Calculated properties

1. β-gallium oxide (space group #12), substitutional Sn on the Ga site complexed with substitutional Be on the Ga site (SnGa–BeGa), charge 0, on the Ga site with 4 O at 1.84 to 1.87 Å and the Ga site with 6 O at 1.94 to 2.08 Å, atom: Be with 4 O at 1.62 to 1.91 Å, part of the defect: PBEsol ΔSCF on r2SCAN geometries (remark: such values missed their lab check, which had only other elements) Be 1s core-level binding energy shift relative to substitutional Be on the Ga site in charge state -1 0.32 eV
2. cubic BAs (space group F-43m), As on B's site next to Be on B's site, charge -1, atom: Be with 4 As at 2.12 to 2.14 Å, part of the defect: PBEsol ΔSCF on r2SCAN geometries (remark: such values missed their lab check, which had only other elements; one k-point can split like atoms by about 0.3 eV) Be 1s core-level binding energy shift relative to substitutional Be on the B site in charge state -1 0.22 eV
3. wurtzite aluminum nitride, H at an interstitial site complexed with substitutional Be on the Al site (H_i–Be_Al), charge 0, atom: Be with 3 N at 1.72 Å and 3 Al at 2.59 Å, part of the defect: HSE06 ΔSCF on r2SCAN geometries (remark: such values missed their lab check, which had only other elements) Be 1s core-level binding energy shift relative to substitutional Be on the Al site in charge state -1 0.87 eV
4. wurtzite gallium nitride, substitutional Be on the Ga site complexed with substitutional As on the N site (BeGa–AsN), charge -1, atom: Be with 3 N at 1.78 Å and 1 As at 2.12 Å, part of the defect: PBEsol ΔSCF on r2SCAN geometries (remark: such values missed their lab check, which had only other elements) Be 1s core-level binding energy shift relative to substitutional Be on the Ga site in charge state -1 -0.49 eV
5. B3 aluminum arsenide, As-site vacancy complexed with substitutional Be on the Al site (VAs–BeAl), charge 0, atom: Be with 3 As at 2.21 to 2.22 Å, part of the defect: PBEsol ΔSCF on r2SCAN geometries (remark: such values missed their lab check, which had only other elements; one k-point can split like atoms by about 0.3 eV) Be 1s core-level binding energy shift relative to substitutional Be on the Al site in charge state -1 0.77 eV
6. 4H-silicon carbide (space group #186), O at an interstitial site complexed with substitutional Be on the Si site (O_i–Be_Si), 4H polytype, charge -2, on the Si site with 4 C at 1.89 to 1.90 Å, atom: Be with 1 O at 1.53 Å and 3 C at 1.86 to 1.87 Å, part of the defect: r2SCAN ΔSCF (remark: such values missed their lab check, which had only other elements) Be 1s core-level binding energy shift relative to substitutional Be on the Si site in charge state -2 -0.04 eV
7. zinc-blende GaAs (space group F-43m), As on Ga's site next to Be on Ga's site, charge -1, atom: Be with 4 As at 2.29 Å, part of the defect: HSE06 ΔSCF on r2SCAN geometries (remark: such values missed their lab check, which had only other elements; one k-point can split like atoms by about 0.3 eV) Be 1s core-level binding energy shift relative to substitutional Be on the Ga site in charge state -1 0.02 eV